Calculated properties

Compound, Space group, Case, Method, Result, experiment
Cd2ZnS2Se, "Imm2, orthorhombic", "(010) surface, 18.2-Å-thick slab", PBEsol, surface energy γ 0.4 J/m², -
wurtzite ZnTe, P63mc, "(11-20) surface, 4.3 Å film", LDA, electron affinity (EA) 3.0 eV, "ZnTe (zincblende, F-43m): electron affinity 3.53 eV"